DFT results

a single Ru adatom at a close-packed step on vicinal Cu(100) was studied in transition-state theory on RPBE with r2SCAN+rVV10's prefactor (remark: the same calculation in r2SCAN+rVV10 missed its lab check on barriers; the adatom is metastable, as it's lower once it enters or rearranges the surface), where its downhill hop rate across the step edge, per path, 25 °C equals 9.2e-09 s⁻¹, its downhill hop rate across the step edge, per path, 100 °C equals 0.00013 s⁻¹, its downhill hop rate across the step edge, per path, 250 °C equals 7.3 s⁻¹ and its downhill hop rate across the step edge, per path, 400 °C equals 3100 s⁻¹.

Within transition-state theory on r2SCAN+rVV10 with PBEsol's prefactor, a lone W adatom at a square-microfaceted A step on Ru(0001) (remark: this method missed its lab check on barriers; the adatom is metastable, as it's lower once it enters or rearranges the surface; the slab's magnetism may be an artefact) is found to have a downhill hop rate across the step edge, per path, 25 °C of 2.1e-10 s⁻¹, a downhill hop rate across the step edge, per path, 100 °C of 5.7e-06 s⁻¹, a downhill hop rate across the step edge, per path, 250 °C of 0.65 s⁻¹ and a downhill hop rate across the step edge, per path, 400 °C of 420 s⁻¹.